DFT results

| Formula | Space group | Case | Theory | Result |
|---|---|---|---|---|
| tetragonal Ca2 Cd1 N2 | I4/mmm, tetragonal | - | r²SCAN+rVV10 | total magnetic moment per atom 0.00 μ_B/atom |
| RuOs3B4 | P-6m2 | interstitial H | r2SCAN | binding energy E$_{b}$ of one inserted H atom -1.17 eV; lattice volume expansion due to a single hydrogen interstitial 3.0 Å3; ΔM$_{tot}$ of the cell on adding one H atom 0.00 μ_B |